Calculated properties

Cu(O2)F in C2221
functional: r2SCAN+rVV10
mean Bader charge on copper atoms: 1.31 e
mean Bader charge on oxygen atoms: -0.31 e
mean Bader charge on fluorine atoms: -0.69 e

Na2CuMgF6 in P21/c
functional: r2SCAN+U
mean Bader charge on sodium atoms: 0.91 e
mean Bader charge on copper atoms: 1.46 e
mean Bader charge on magnesium atoms: 1.79 e
mean Bader charge on fluorine atoms: -0.84 e

PdAu2Sb4 in C2/m
functional: r²SCAN
mean Bader charge on palladium atoms: -0.39 e
mean Bader charge on gold atoms: -0.59 e
mean Bader charge on antimony atoms: 0.39 e

Sr2ScNbO6 in C2/m
functional: r²SCAN
mean Bader charge on strontium atoms: 1.63 e
mean Bader charge on scandium atoms: 2.10 e
mean Bader charge on niobium atoms: 2.86 e
mean Bader charge on oxygen atoms: -1.37 e

V7Au in Pm-3
functional: r²SCAN
mean Bader charge on vanadium atoms: 0.30 e
mean Bader charge on gold atoms: -2.07 e

NiIrGe2 in P21/m
functional: r²SCAN
mean Bader charge on nickel atoms: -0.06 e
mean Bader charge on iridium atoms: -0.74 e
mean Bader charge on germanium atoms: 0.40 e

La4CrGa12 in Im-3m
functional: r²SCAN
mean Bader charge on lanthanum atoms: 1.33 e
mean Bader charge on chromium atoms: 0.48 e
mean Bader charge on gallium atoms: -0.48 e

MgHf3Pd4 in P4/mmm
functional: r²SCAN
mean Bader charge on magnesium atoms: 1.58 e
mean Bader charge on hafnium atoms: 1.65 e
mean Bader charge on palladium atoms: -1.63 e

(NH4)2V(NH3)Cl5 in Pnma
functional: r2SCAN+U+rVV10
mean Bader charge on vanadium atoms: 1.80 e
mean Bader charge on nitrogen atoms: -1.17 e
mean Bader charge on hydrogen atoms: 0.47 e
mean Bader charge on chlorine atoms: -0.70 e

Ba2La3NpN6 in C2/m
functional: r²SCAN
mean Bader charge on barium atoms: 1.30 e
mean Bader charge on lanthanum atoms: 1.68 e
mean Bader charge on neptunium atoms: 2.22 e
mean Bader charge on nitrogen atoms: -1.65 e

La4Ge5Si2 in P2/m
functional: r²SCAN
mean Bader charge on lanthanum atoms: 1.41 e
mean Bader charge on germanium atoms: -0.83 e
mean Bader charge on silicon atoms: -0.74 e

langasite-type Sr3Fe3NbSi2O14
functional: r2SCAN+U
mean Bader charge on strontium atoms: 1.68 e
mean Bader charge on iron atoms: 1.89 e
mean Bader charge on niobium atoms: 2.88 e
mean Bader charge on silicon atoms: 3.30 e
mean Bader charge on oxygen atoms: -1.44 e

Y7Pt5In6Ge3 in P-6
functional: r²SCAN
mean Bader charge on yttrium atoms: 1.72 e
mean Bader charge on platinum atoms: -1.72 e
mean Bader charge on indium atoms: -0.12 e
mean Bader charge on germanium atoms: -0.91 e

K5SiO4(OH) in C2/m
functional: r²SCAN
mean Bader charge on potassium atoms: 0.83 e
mean Bader charge on hydrogen atoms: 0.49 e
mean Bader charge on silicon atoms: 3.27 e
mean Bader charge on oxygen atoms: -1.58 e

Pr3Pd6Sb5 in Pmmn
functional: r²SCAN
mean Bader charge on praseodymium atoms: 1.60 e
mean Bader charge on palladium atoms: -0.60 e
mean Bader charge on antimony atoms: -0.23 e

Sr6Al7O16 in I-43d
functional: r²SCAN
mean Bader charge on strontium atoms: 1.58 e
mean Bader charge on aluminum atoms: 2.56 e
mean Bader charge on oxygen atoms: -1.71 e

Ba6AgTe2I3 in C2/m
functional: r2SCAN+rVV10
mean Bader charge on silver atoms: -1.85 e
mean Bader charge on barium atoms: 1.27 e
mean Bader charge on tellurium atoms: -1.50 e
mean Bader charge on iodine atoms: -0.92 e

CaRhIr2Al4 in R-3m
functional: r²SCAN
mean Bader charge on calcium atoms: 1.39 e
mean Bader charge on rhodium atoms: -1.91 e
mean Bader charge on iridium atoms: -3.44 e
mean Bader charge on aluminum atoms: 1.85 e

Ac2SnO2 in I4/mmm
functional: r2SCAN+rVV10
mean Bader charge on actinium atoms: 2.06 e
mean Bader charge on tin atoms: -1.23 e
mean Bader charge on oxygen atoms: -1.45 e

Sr2Ga2Sn3 in Cmcm
functional: r²SCAN
mean Bader charge on strontium atoms: 1.37 e
mean Bader charge on gallium atoms: -0.24 e
mean Bader charge on tin atoms: -0.75 e

Hg2SBrCl in C2/m
functional: r2SCAN+rVV10
mean Bader charge on mercury atoms: 0.68 e
mean Bader charge on sulfur atoms: -0.40 e
mean Bader charge on bromine atoms: -0.37 e
mean Bader charge on chlorine atoms: -0.58 e

K8O3Br2 in C2/m
functional: r2SCAN+rVV10
mean Bader charge on potassium atoms: 0.78 e
mean Bader charge on oxygen atoms: -1.50 e
mean Bader charge on bromine atoms: -0.86 e

Ca3Au8Sn3 in C2/m
functional: r²SCAN
mean Bader charge on calcium atoms: 1.48 e
mean Bader charge on gold atoms: -0.73 e
mean Bader charge on tin atoms: 0.46 e

CuMn5O12 in C2/m
functional: r2SCAN+U+rVV10
mean Bader charge on copper atoms: 1.44 e
mean Bader charge on manganese atoms: 1.99 e
mean Bader charge on oxygen atoms: -0.95 e

Ti3Nb2In3 in Immm
functional: r²SCAN
mean Bader charge on titanium atoms: 0.88 e
mean Bader charge on niobium atoms: 0.06 e
mean Bader charge on indium atoms: -0.92 e

Ca3Ni6PtB2 in R-3m
functional: r²SCAN
mean Bader charge on calcium atoms: 1.31 e
mean Bader charge on nickel atoms: -0.32 e
mean Bader charge on platinum atoms: -1.37 e
mean Bader charge on boron atoms: -0.31 e

MgCo2Ga2 in P4/mbm
functional: r²SCAN
mean Bader charge on magnesium atoms: 1.55 e
mean Bader charge on cobalt atoms: -0.58 e
mean Bader charge on gallium atoms: -0.20 e

BiInAl2Se6 in C2/c
functional: r2SCAN+rVV10
mean Bader charge on bismuth atoms: 1.21 e
mean Bader charge on indium atoms: 1.28 e
mean Bader charge on aluminum atoms: 2.23 e
mean Bader charge on selenium atoms: -1.16 e

Lu2Fe3Si5 in P4/mnc
functional: r²SCAN
mean Bader charge on lutetium atoms: 1.58 e
mean Bader charge on iron atoms: -0.47 e
mean Bader charge on silicon atoms: -0.35 e

Cs4PbF6 in R-3c
functional: r²SCAN
mean Bader charge on cesium atoms: 0.90 e
mean Bader charge on lead atoms: 1.52 e
mean Bader charge on fluorine atoms: -0.85 e

ScPtGa2 in Cmcm
functional: r²SCAN
mean Bader charge on scandium atoms: 1.62 e
mean Bader charge on platinum atoms: -1.74 e
mean Bader charge on gallium atoms: 0.06 e

La2Pt3AuZn4 in P-4m2
functional: r²SCAN
mean Bader charge on lanthanum atoms: 1.68 e
mean Bader charge on platinum atoms: -1.26 e
mean Bader charge on gold atoms: -0.75 e
mean Bader charge on zinc atoms: 0.29 e